DFT results

Within PBE, the (001) surface of Hf3S4 (C2/m) (11.2 Å film) is found to have a DOS within ~0.2 eV of E_F of 0.459 states/eV per atom.
TiHfCN (R3m) was studied in RPBE, where its DOS within ~0.4 eV of E_F equals 0.287 states/eV per atom.
A nanosheet of Bi6SSe3Te5 was studied in PBE, where its average nearest-neighbor distance equals 3.017 Å, its geometric thickness (center to center of the outermost atoms) equals 7.279 Å, its unit-cell parameter a equals 7.448 Å, its average nearest-neighbor distance around Te (CN = 3) equals 3.122 Å and its average nearest-neighbor distance around S (CN = 3) equals 3.115 Å.
A neutral carbon-site vacancy (4-fold site) in C5PbSi4 (#82) (30-atom cell, from the pure elements) was studied in PBEsol, where its ΔE_f equals 4.6 eV.